{"formula": "diffusion of the pair of substitutional P and a vacancy on Si sites along the (211) twin boundary in C11b WSi2", "xc": "r2SCAN", "remark": "not checked against measurements", "ΔE_seg (reference: same defect in bulk WSi₂, negative = segregation favored) [eV]": -0.69}